Computed values

Formula & Space group & System & Method & Remark & Result & lab value \\
\hline
W$_2$Cr$_3$Fe & Amm2, orthorhombic & - & r2SCAN & - & magnetic moment 0.45 μB per atom & - \\
Na$_6$OSe$_2$ & P$\bar{3}$m1, trigonal & cell parameters taken from Na$_6$OTe$_2$ & r2SCAN & without LO-TO splitting & highest zone-center phonon 353 cm⁻¹ & - \\
Lu$_3$As$_2$S & P$\bar{3}$m1, trigonal & - & PBEsol & - & volume 21.0 Å³ per atom & - \\
ordered In$_{0.5}$Al$_{0.5}$N & P3m1, trigonal & uniaxial [1$\bar{1}$00] strain of +0.8% & r2SCAN & - & calculated smallest direct gap 1.361 eV & In0.5Al0.5N (alloy, wurtzite, P63mc): optical gap = 2.56 eV (film, sputtered on sapphire, degenerate n-type 10^20-10^21 cm-3, Burstein-Moss shifted) \\
Ba4Zr3O10 & I4/mmm & - & PBEsol & - & static dielectric constant 52.8 & - \\
HfTi$_2$SSe$_5$ & P3m1, trigonal & - & r2SCAN & - & calculated band gap 0.00 eV & - \\
CdN6 & C2 & - & r2SCAN & - & electron effective mass 0.79 electron masses & - \\
HfSiC$_2$ & Pmc2$_1$, orthorhombic & (001) plane strained biaxially by -3.6% & B3LYP & - & calculated band gap 1.43 eV & - \\
CdAl$_2$Te$_4$ & P$\bar{4}$2m, tetragonal & cell parameters taken from ZnAl$_2$Te$_4$ & GW (G₀W₀@HSE06) & - & calculated band gap 2.54 eV & - \\
HfPt$_2$S$_3$Se$_3$ & Cm, monoclinic & - & rVV10 & doubtful & hole mass (harmonic mean over directions) 0.422 m_e & - \\
CaPtSiGe$_2$ & I4mm, tetragonal & - & HSE06 & - & density of states within about 0.2 eV of the Fermi level 0.265 states/eV per atom & - \\
RbCdClBr$_2$ & P2$_1$/m, monoclinic & (001) plane strained biaxially by -1.5% & PBEsol & - & volume 31.1 Å³ per atom & - \\
Hf$_2$RuSi$_2$ & Immm, orthorhombic & - & r2SCAN & - & formation energy -0.90 eV per atom & - \\
BeZn$_5$SSe$_5$ & Pm, monoclinic & - & LDA & doubtful: it includes the strain energy of another functional's geometry & formation energy -0.70 eV per atom & - \\
ordered Sn$_{0.25}$Ge$_{1.75}$C & P3m1, trigonal & uniaxial [11$\bar{2}$0] strain of +0.5% & PET-MAD-S 1.6 (machine-learned potential) & - & volume 15.9 Å³ per atom & - \\
Na$_2$PbI$_4$ & Cmmm, orthorhombic & (001) plane strained biaxially by +2.4% & r2SCAN & - & longest distance from Na to its first shell of neighbours 3.336 Å; strain normal to the (001) plane -1.204 % & - \\
CaPb$_2$BrCl$_5$ & Cm, monoclinic & - & LDA & doubtful: it includes the strain energy of another functional's geometry & formation energy -1.70 eV per atom & - \\
Al5As4Sb & I-4m2 & +0.5% uniaxial strain along [001] & GFN1-xTB (tight binding) & - & volume 22.4 Å³ per atom & - \\
Mo$_3$S$_2$Te$_4$ & P3m1, trigonal & - & r²SCAN+rVV10 & - & volume 22.9 Å³ per atom & - \\
HfZrAs2S2 & Imm2 & - & v2-sregTM & - & density of states within about 0.2 eV of the Fermi level 0.180 states/eV per atom & - \\
Li$_2$CrOF$_5$ & Cm, monoclinic & - & r²SCAN+rVV10 & - & magnetic moment 0.11 μB per atom & - \\
tungsten(IV) oxide & Fm$\bar{3}$m, cubic & (001) plane strained biaxially by -1% & PET-MAD-S 1.6 (machine-learned potential) & without LO-TO splitting & highest zone-center phonon 552 cm⁻¹ & - \\
GeSi$_2$ & I4$_1$/amd, tetragonal & at 1 GPa & HSE06 & - & calculated band gap 1.07 eV & - \\
ZrTi$_2$TaN$_4$ & P2/m, monoclinic & - & PBEsol & - & density of states within about 0.2 eV of the Fermi level 0.407 states/eV per atom; shear modulus (Hill average) 179.4 GPa; Young's modulus (Hill average) 448.3 GPa; Poisson's ratio (Hill average) 0.250; longitudinal speed of sound in a polycrystal 7.899 km/s; transverse speed of sound in a polycrystal 4.563 km/s & - \\
NaAg$_4$Cl$_5$ & I4/mmm, tetragonal & - & r2SCAN & - & formation energy -0.93 eV per atom & - \\
Ag$_2$SnTeO$_6$ & R3, rhombohedral & - & MACE-MPA-0 (machine-learned potential) & without LO-TO splitting & highest zone-center phonon 591 cm⁻¹ & - \\
Al3NP2 & P-4m2 & - & r2SCAN & - & electron effective mass 0.26 electron masses & - \\
Hf$_2$N$_2$S & I4/mmm, tetragonal & - & WC & - & hole mass (harmonic mean over directions) 0.667 m_e & - \\
Hf$_2$Al & I4/mcm, tetragonal & - & r²SCAN+SOC & - & calculated band gap 0.00 eV & - \\
B2 iron monosilicide & - & - & HSE12s & doubtful: the average over energy may be far from the value at the Fermi level itself, and can even change the other way & density of states within about 0.2 eV of the Fermi level 0.051 states/eV per atom & - \\
Ru$_5$Cu & P$\bar{6}$m2, hexagonal & - & r2SCAN & - & density of states within about 0.2 eV of the Fermi level 0.822 states/eV per atom; Drude plasma energy (mean over directions) 6.742 eV; Drude plasma energy (in the basal plane) 7.521 eV; Drude plasma energy (along c) 4.822 eV; resistivity times mean free path, ρλ (mean over directions) 6.088 10⁻¹⁶ Ω m²; resistivity times mean free path, ρλ (in the basal plane) 4.991 10⁻¹⁶ Ω m² & - \\
Pd$_4$PtAg$_4$ & I4/mmm, tetragonal & uniaxial [001] strain of +2% & r2SCAN & - & lattice constant a 8.472 Å; lattice constant c 3.992 Å; density 12.20 g/cm³; mean distance to the nearest neighbour 2.799 Å; shortest distance from Ag to its first shell of neighbours 2.800 Å; longest distance from Ag to its first shell of neighbours 2.872 Å & - \\